Calculated properties

[HSE06-D3(BJ)//r²SCAN+rVV10] amorphous SiO2 with 4.1 OH/nm², reaction O-[C4H12NSi]* + TiCl4 → O-TiCl3* + [C4H12NSi]Cl at a full inhibitor layer of bis(dimethylamino)dimethylsilane (bound by SiMe2(NMe2)2 + H* → SiC4H12N* + C2H7N; 2.1 per nm²), 1.45 nm² supercell (remark: not checked against measurements; one patch of a glass that a learned potential made; the slab has a lower form): ETS relative to the separated reactants = 1.03 eV, Ea from the adsorbed state = 1.68 eV, ΔE_rxn (separated reactants → adsorbed products) = 0.14 eV, ΔE_rxn (separated reactants → separated products) = 0.02 eV